First-principles data

We ran derived from G₀W₀@HSE06 on ZnAlSbTe in P3m1 and found that its widening of HSE06's gap by G0W0 is 0.32 eV.
We ran derived from G₀W₀@HSE06 on Cd5Se4S in P3m1 and found that its widening of HSE06's gap by G0W0 is 0.49 eV.
When ZnInAsS in R3m is calculated with derived from G₀W₀@HSE06, the widening of HSE06's gap by G0W0 is 0.43 eV.
We ran derived from G₀W₀@HSE06 on monoclinic Ga₂S₃ and found that its widening of HSE06's gap by G0W0 is 0.65 eV.